Calculations on a substitutional Ru impurity at the Zr site in m-ZrO2 (Q = +2, S = 1, ~C1) with PBEsol on HSE06 geometries (remark: the ground state is unsure) yield a total spin population on the O atoms of 0.80 electrons, a total spin population on the Ru atoms of 1.17 electrons and a total spin population on the Zr atoms of 0.03 electrons. With DD-PBE0 on HSE06 geometries, we obtain for a substitutional Zn impurity at the Sn site in rutile SnO2 (Q = -1, S = 1/2, point group ~Cs) a total spin population on the O atoms of 1.02 electrons, a total spin population on the Sn atoms of -0.01 electrons and a total spin population on the Zn atoms of 0.00 electrons. Calculations on a substitutional Se atom adjacent to O in an interstitial position in Si (Q = +1, S = 1/2, point group ~Cs) with HSE06 (remark: probably depends on the cell's size) yield a total spin population on the O atoms of 0.01 electrons, a total spin population on the Se atoms of 0.03 electrons and a total spin population on the Si atoms of 0.96 electrons. With PBEsol on HSE06 geometries, we obtain for a substitutional Os impurity at the Ti site in antiferrodistortive TiSrO3 (Q = 0, S = 1, ~C1) (remark: some of the distortion may be the host's own) a total spin population on the O atoms of 0.70 electrons, a total spin population on the Os atoms of 1.14 electrons, a total spin population on the Sr atoms of 0.02 electrons and a total spin population on the Ti atoms of 0.14 electrons. Calculations on a substitutional S impurity at the O site adjacent to a substitutional Zr impurity at the Si site in alpha-quartz SiO2 (charge state +1, total spin 1/2, approximate point group C1) with HSE06 yield a total spin population on the O atoms of 0.13 electrons, a total spin population on the S atoms of 0.87 electrons, a total spin population on the Si atoms of 0.01 electrons and a total spin population on the Zr atoms of -0.01 electrons. With r²SCAN on HSE06 geometries, we obtain for Zr on Y's site next to a vacancy of Y in cubic Y2O3 (Ia-3) (charge -1, spin 1/2, on the Y site with 6 O at a mean 2.28 Å and the Y site with 6 O at a mean 2.28 Å, about C1 symmetry) (remark: this charge is never the stable one) a total spin population on the O atoms of 1.03 electrons, a total spin population on the Y atoms of -0.03 electrons and a total spin population on the Zr atoms of 0.00 electrons.